1. Ge<sub>3</sub>Si<sub>5</sub>C<sub>5</sub>Sn<sub>3</sub> (space group R3m): DFT (PBEsol) (remark: doubtful: it includes the strain energy of another functional's geometry) enthalpy of formation 0.50 eV/atom
2. LiAgGa2Si2 (space group P-3m1): PBE+SOC DOS within ~0.2 eV of E<sub>F</sub> 0.205 states/eV per atom
3. hexagonal close-packed osmium: DFT (r2SCAN) Fermi-surface average of v<sub>F</sub> 8.152 10⁵ m/s, melting temperature 3126 K; vs lab value: melting point 3000 °C, or 3273 K (uncertainty 100 C)
4. CoPdGe (space group P4/nmm): DFT (PBEsol) net magnetization 0.14 μ_B/atom
5. MgFeO<sub>2</sub> (magnesium iron oxide) (space group R-3m), ε_[1-100] = +2%, uniaxial: DFT (PBE) mean atomic volume 9.9 Å3/atom
6. tin(IV) oxide (space group C2/c): DFT (PBEsol) (remark: doubtful) directionally averaged hole effective mass (harmonic mean) 1.486 m_e
7. CdZnS<sub>2</sub> (cadmium zinc sulfide) (space group R3m), uniaxial [0001] strain of -2.4%, laterally clamped: DFT (PBEsol) m<sub>e</sub>* 0.14 m_e
8. LaSnAlTiO<sub>6</sub> (space group F-43m): DFT (PBEsol) mean atomic volume 11.3 Å3/atom
9. TiSi (space group Cmmm), +3% biaxial strain in the (001) plane: PET-OMAD-S (machine-learned potential) (remark: without LO-TO splitting) highest Γ-point phonon frequency 359 cm-1
10. Ga<sub>6</sub>TeSe<sub>2</sub>S<sub>3</sub>, isolated sheet, +0.8% uniaxial strain along the shortest lattice vector: DFT (r2SCAN) average nearest-neighbor distance 2.423 angstrom, separation of the outermost nuclei along the surface normal 4.840 angstrom, shortest Se–X distance (X in the first shell) 2.436 angstrom, d<sub>max</sub> from Se to its first coordination shell 2.442 angstrom, in-plane transverse strain -0.198 %
11. KBiO<sub>2</sub> (potassium bismuth oxide) (space group R-3m): MACE-MPA-0 (machine-learned potential) shear modulus (VRH average) 34.23 GPa, VRH-averaged elastic modulus E 87.73 GPa, second-order elastic constant C<sub>11</sub> 128.0 GPa, second-order elastic constant C<sub>12</sub> 45.38 GPa, second-order elastic constant C<sub>13</sub> 37.99 GPa, second-order elastic constant C<sub>33</sub> 106.8 GPa
12. CdBeSSe (space group Pmm2): DFT (r2SCAN) enthalpy of formation -0.85 eV/atom
13. Bi<sub>3</sub>AlO<sub>6</sub> (bismuth aluminum oxide) (space group Cm): MACE-MPA-0 (machine-learned potential) enthalpy of formation -1.68 eV/atom
14. GaInSb<sub>2</sub> (gallium indium antimonide) (space group C2/m): SevenNet-0 (machine-learned potential) (remark: without LO-TO splitting) highest Γ-point phonon frequency 108 cm-1
15. TiSi<sub>3</sub>O<sub>8</sub> (space group C2), under an applied pressure of 9 GPa: DFT (PBEsol) directionally averaged hole effective mass (harmonic mean) 1.797 m_e
16. Si<sub>2</sub>GeO<sub>6</sub> (space group C222), under biaxial strain of +2% in the (100) plane: DFT (PBEsol) lattice parameter a 5.043 angstrom, b-axis lattice constant 9.226 angstrom, c-axis lattice parameter 5.780 angstrom, D<sub>calc</sub> 2.776 g/cm3, average nearest-neighbor distance 1.636 angstrom, shortest Ge–X distance (X in the first shell) 1.742 angstrom